We ran DFT-r2SCAN on Y2Mg2Pd3 (C2/m) and found that its mean Y Bader volume is 16.6 Å3, its mean Mg Bader volume is 11.0 Å3 and its mean Pd Bader volume is 30.3 Å3.

When Nb9Te2S3 (P2_1/m) is calculated with DFT-r2SCAN, the cell volume per atom is 19.2 Å³ per atom.

We ran DFT-r2SCAN on AuSbO3 (C2/m) and found that its elastic modulus c44 is 6.5 GPa, its elastic modulus c55 is 18.2 GPa, its elastic modulus c66 is 31.9 GPa, its elastic modulus c15 is 8.5 GPa, its elastic modulus c25 is 2.4 GPa and its elastic modulus c35 is 25.1 GPa.

When KSmGeSe4 (P2_1) is calculated with r²SCAN+rVV10, the shear modulus is 15.0 GPa, the elastic modulus (E) is 37.8 GPa, the transverse contraction ratio is 0.25, the calculated density is 4.81 g cm⁻³, the bulk modulus is 24.7 GPa and the universal anisotropy index A^U is 0.84. When KSmGeSe4 (monoclinic) is measured, the density is 4.76 g/cm³ (calculated from X-ray cell).

We ran DFT-r2SCAN on FrCs8 (I4/mmm) and found that its mean Fr Bader volume is 164.6 Å3 and its mean Cs Bader volume is 117.6 Å3.

When Eu2NH (R-3m) is calculated with DFT-r2SCAN, the number of 5d electrons per europium atom in filled states is 1.3, the normalized first moment of the occupied Eu 5d projected density of states about E_F is -2.65 eV, the number of 4f electrons per europium atom in filled states is 6.7, the normalized first moment of the occupied Eu 4f projected density of states about E_F is -0.36 eV, the number of 2p electrons per nitrogen atom in filled states is 4.0 and the normalized first moment of the occupied N 2p projected density of states about E_F is -2.56 eV.

We ran DFT-r2SCAN on CaZr4Zn5 (P4/mmm) and found that its bulk elastic modulus is 91 GPa.

When ScRuAgIn (F-43m) is calculated with DFT-r2SCAN, the shear modulus is 25.9 GPa, the elastic modulus (E) is 72.9 GPa, the transverse contraction ratio is 0.41, the calculated density is 8.69 g cm⁻³, the bulk modulus is 130 GPa and the universal anisotropy index A^U is 13.